PBEsol+U+V (U and V by linear response) run on Na3TaO4 (sodium tantalum oxide) in #13, element: Ta finished: largest atomic magnetic moment from PBEsol+U+V = 0.00 μB
PBEsol+U+V (U and V by linear response) run on RbFe3O6 in P63/m, element: Fe finished: largest atomic magnetic moment from PBEsol+U+V = 3.86 μB
PBEsol+U+V (U and V by linear response) run on Ac2CoMnO6 (actinium cobalt manganese oxide) in #12, element: Co finished: largest atomic magnetic moment from PBEsol+U+V = 2.95 μB
PBEsol+U+V (U and V by linear response) run on La2CuRhO6 (lanthanum copper rhodium oxide) in #148, element: Cu finished: largest atomic magnetic moment from PBEsol+U+V = 0.78 μB
PBEsol+U+V (U and V by linear response) run on CoSO4 in Cmcm finished: largest atomic magnetic moment from PBEsol+U+V = 2.62 μB
PBEsol+U+V (U and V by linear response) run on MgMn2Cl6 in C2/m, element: Mn finished: largest atomic magnetic moment from PBEsol+U+V = 4.49 μB
PBEsol+U+V (U and V by linear response) run on Ba3Nb4O12 (barium niobium oxide) in #123, element: Nb finished: largest atomic magnetic moment from PBEsol+U+V = 0.00 μB
PBEsol+U+V (U and V by linear response) run on Ni4MnO5 in R-3m, element: Ni finished: largest atomic magnetic moment from PBEsol+U+V = 4.20 μB
PBEsol+U+V (U and V by linear response) run on Ba2La2Cu2ZnSiO10 in Fmm2, element: Cu finished: largest atomic magnetic moment from PBEsol+U+V = 0.65 μB
PBEsol+U+V (U and V by linear response) run on MgV3O6 in P1, element: V finished: largest atomic magnetic moment from PBEsol+U+V = 1.53 μB
PBEsol+U+V (U and V by linear response) run on CsVF3 in P63/mmc, element: V finished: largest atomic magnetic moment from PBEsol+U+V = 2.23 μB